DFT (PBEsol) predicts that a zirconium adatom on tungsten (100) (remark: the same calculation in r2SCAN+rVV10 missed its lab check on barriers) has a hopping diffusion barrier in the easiest direction of 1.206 eV and a hopping diffusion barrier in the second easiest direction of 1.242 eV.
ωB97M-V//ωB97X-D3(BJ) gives the reactant complex of the gas-phase ligand exchange MoBr4 + BCl3 → MoBr3Cl + BBrCl2 (triplet) (remark: not checked against measurements) an enthalpy at 298 K relative to the separated reactants of -11.3 kJ/mol.
HSE06 on r2SCAN geometries predicts that an In atom (bonded to 6 O; 3.66 Å from the defect) at an O vacancy holding one H (charge +1; as H on metal; the missing O was bonded to 1 In, 1 Ga and 1 Zn; nearest metals Ga at 1.7 Å, In at 2.0 Å, Zn at 3.2 Å, Ga at 3.2 Å and In at 3.7 Å) in amorphous oxide with a metal composition of In:Ga:Zn = 3:2:1 (remark: such values missed their lab check, which had only other elements; a learned potential made the glass; includes a lasting rearrangement of the glass) has a quadrupole coupling C_Q of ¹¹⁵In of -386 MHz.
r2SCAN ΔSCF gives a Zn atom (neighbours O at 1.97, 2.02 and 2.12 Å; H at 1.61 Å; nearest metal Ga at 2.86 Å; 1.61 Å from the defect) at an O vacancy holding two H (charge 0; as two H on metals; the missing O was bonded to 1 Ga and 3 Zn; nearest metals Zn at 1.7 Å, Zn at 2.0 Å, Ga at 2.3 Å, Zn at 2.9 Å and Ga at 3.2 Å) in amorphous oxide with a metal composition of In:Ga:Zn = 1:3:2 (remark: not checked against measurements; a learned potential made the glass) a core-level Zn 2p binding-energy shift (relative to its element's mean in the defect-free film) of 0.68 eV.
DD-r2SCAN predicts that an Ir_{Si} center in zinc-blende Si₀.₅Ge₀.₅ (F-43m) (an ordered alloy, net spin 1 μB at charge 0 and 0 μB at charge -1) (remark: the same atoms are lower as another defect; the spin is unsure) has a transition level above valence band (0/-1) of 0.86 eV and a transition level below conduction band (0/-1) of 0.23 eV.
optB88-vdW on rev-vdW-DF2 geometries gives an ordered monolayer of the phosphonic acid C11H25O3P (R-PO(OH)2 → RPO3H* + ½ H2, R = undecyl) on bare Al(111) (4.84 molecules per nm², 1 per cell) (remark: not checked against measurements; noisy by about 0.05 eV) a work function of the uncoated surface of 4.26 eV.
DD-PBE0 on HSE06 geometries predicts that Al_{Zr}–Cl_{O} in monoclinic ZrO₂ (charge +1, spin 1/2, on the O site with 3 Zr at a mean 2.09 Å, about C1 symmetry) (remark: this charge is never the stable one) has a net spin on all the Al atoms of 0.00 electrons, a net spin on all the Cl atoms of 0.06 electrons, a net spin on all the O atoms of 0.98 electrons and a net spin on all the Zr atoms of -0.03 electrons.
r2SCAN+rVV10 + harmonic transition-state theory on rescaled r2SCAN geometries and vibrations gives migration of the He interstitial in Pt (Fm-3m) (under 1 bar of He, as if the solution stayed dilute and no compound formed) (remark: not checked against measurements; run without spin, though r2SCAN would give the crystal moments; in at least one functional the barrier is too small to resolve; rough, as the barrier is comparable to kT) a log10 of the permeability in atoms/(m s) (100 °C) of -52.9, a log10 of the permeability in atoms/(m s) (400 °C) of -22.0 and a log10 of the permeability in atoms/(m s) (800 °C) of -7.6.